Computed values

Within rev-vdW-DF2, an ordered monolayer of the thiol C4H10S (R-SH → RS* + ½ H2, R = butyl) on (111) face of bare nickel (molecules packed at 5.5 per nm², 2 to a cell) (remark: this kind of calculation missed its lab check) is found to have a monolayer thickness (from the uncoated surface's top atom to the molecules', not counting H) of 6.6 Å. a substrate-free film of 10 cation layers cut parallel to (11-20) from a wurtzite-type GaN crystal (P63mc) (1 HF(ads) per side per cell, cell area 29 Å²) was studied in LDA on r2SCAN+rVV10 geometries (remark: not checked against measurements), where its surface energy (mean of both faces, relative to the crystal and free HF at 0 K) equals 0.62 J/m2, its energy relative to the bulk wurtzite (P63mc) phase and free HF at 0 K equals 111.7 meV per cation and its energy change from the bare film (per HF taken up, negative if favorable) equals -2.528 eV. Methanesulfonic acid adsorbed on bare Ru(0001) (1.01 nm² cell) was studied in RPBE//r2SCAN+rVV10 (remark: not checked against measurements; a lower, reacted state exists), where its molecular adsorption energy (negative if bound) equals 0.19 eV. Within DFT (PBEsol), the band of the Ta-O stretch of OH bonded to Ta (the higher in wavenumber of 2 such; 3 modes per cell) on a-Ta2O5 terminated by OH at an areal density of 4.7 nm⁻² (slab model with a cell area of 1.3 nm²) (remark: such values missed their lab check in r2SCAN+rVV10; one small patch, and a learned potential made the glass) is found to have a harmonic wavenumber (intensity-weighted mean) of 706 cm-1. The reaction O-H* + RuO4 → O-RuO3(OH)* at a full inhibitor layer of butyl(dimethylamino)dimethylsilane (bound by SiMe2(nBu)(NMe2) + H* → SiC6H15* + C2H7N; 2.1 per nm²) on a-SiO2 with an OH site density of 4.1 sites/nm² (surface cell area 1.45 nm², p = 10 Pa) was studied in transition-state theory on rev-vdW-DF2//r2SCAN+rVV10 (remark: not checked against measurements; one patch of a glass that a learned potential made; the slab has a lower form; with estimated vibrations), where its log10 of the rate constant of the reaction from the adsorbed state in s⁻¹ (250 °C) equals -2.2. regular Hf–O bond near the interface between amorphous In2O3 and amorphous HfO2 on top of it (2.0 Å into the amorphous HfO2 from interface 1, total charge 0, reaction: Hf-O + H2 → Hf-H + H-O) was studied in HSE06 hybrid DFT (remark: one path at one site in one model; an end point may not be fully relaxed; more than one step, with one saddle converged; not checked against measurements), where its energy of the transition state relative to the neutral site alone and H2 in the gas equals 1.74 eV. interstitial Ru in a-SiN:H with 20 at.% H (in charge state +3, EF = (E_VBM + E_CBM)/2, averaged over the most favourable site per cell) was studied in HSE06 on r2SCAN geometries (remark: not checked against measurements; the glass is a bond-switching model; charge or spin leaves the guest in some cells; an electronic state is unsure; the guest binds to a flaw of the glass in some cells; this method may prefer other sites), where its solution energy (against a free Ru atom) equals 0.59 eV. Within transition-state theory on HSE06-D3(BJ)//r2SCAN+rVV10, (dimethylamino)trimethylsilane adsorbed on a-TiO2 with an OH site density of 4.1 sites/nm² (surface cell area 1.46 nm², p = 10 Pa) (remark: not checked against measurements; one patch of a glass that a learned potential made) is found to have a log10 of the equilibrium fractional coverage by the intact molecule, ignoring reactions (250 °C) of -3.8.